Computed values

Task: estimate the DFT (r2SCAN) result for Sc2Ir (Fd-3m).
Answer: incompressibility 123 GPa

Q: What does an optimally tuned hybrid (PBE-based) give for LiGeTe2 (P-1)?
A: The tuned short-range Fock exchange fraction α is 34.9 % and the spatial spread of the Wannier orbital on which the hybrid functional is tuned is 3.15 Å².

Q: What does linear response in r2SCAN give for La3In4Ge (I4/mcm)?
A: The electron-phonon coupling parameter λel-ph is 0.72.

Task: estimate the strained cells' stresses (r2SCAN+rVV10) result for CsZn4P3 (P4/mmm).
Answer: AMSET input longitudinal modulus 88 GPa